1. Sb8Te9 (space group R-3m, #166), [11-20] axis strained uniaxially by +1%: PBE+D3(BJ) strain energy Es 0.476 meV per atom, uniaxial stress (tension positive) 0.497 GPa
2. ordered Mg0.4Zn0.6O (space group Imm2, #44), [100] axis strained uniaxially by -2%: rigid-ion Morse (force field) strain energy Es 1.471 meV per atom, uniaxial stress (tension positive) -2.044 GPa